Calculated properties

HSE06 run on Zr2Cd3 (P4/nmm) (remark: doubtful) finished: density of states within about 0.2 eV of the Fermi level = 0.552 states/eV per atom
mBEEF run on Ba₂HgS₂Br₂ (C2/m, no. 12) (remark: doubtful) finished: hole mass (harmonic mean over directions) = 1.827 m_e
r2SCAN+rVV10 run on SnFBr (C2/m, no. 12), external pressure of 2 GPa finished: volume = 21 Å³/atom
PBEsol run on VW2CN2 (C2) finished: elastic Debye temperature = 701.3 K
r2SCAN run on Mo₂RhPt (Pmmm, no. 47) finished: volume = 15 Å³/atom
PBEsol run on LaAlO₃ (P2₁/m, no. 11) finished: shear modulus (Hill average) = 60.08 GPa, Young's modulus (Hill average) = 155.5 GPa, Poisson's ratio (Hill average) = 0.294, longitudinal speed of sound in a polycrystal = 6.340 km/s, transverse speed of sound in a polycrystal = 3.425 km/s
LDA run on Ge₂N₂O (Imm2, no. 44), +1.6% equibiaxial strain in (001), other strain components zero finished: computed band gap = 2.5 eV
PBEsol run on Cd₂Mg₂S₃Se (Amm2, no. 38) finished: volume = 24 Å³/atom